DFT results

When a Ga atom (bonded to 4 O; 3.43 Å from the defect) at an O vacancy holding one H (charge -1; as H on metal; the missing O was bonded to 2 Ga and 1 Zn; nearest metals Ga at 1.6 Å, Ga at 1.6 Å, Zn at 2.3 Å, Ga at 2.9 Å and Ga at 3.1 Å) in amorphous Ga-Zn oxide (Ga:Zn = 5:1) is calculated with HSE06 on r2SCAN geometries (remark: such values missed their lab check; a learned potential made the glass; metals trap two of the electrons; the sign means little, as η is near 1), the quadrupole coupling C_Q of ⁷¹Ga is 12.3 MHz.

We ran r2SCAN+rVV10 on rescaled r2SCAN geometries on interstitial S in RuO2 in P42/mnm (under 1 bar of S2, if no compound forms) (remark: not checked against measurements; run without spin, though r2SCAN would give the crystal moments) and found that its log10 of the solubility in S atoms per host atom (100 °C) is -43.6, its log10 of the solubility in S atoms per host atom (400 °C) is -26.7 and its log10 of the solubility in S atoms per host atom (800 °C) is -18.8.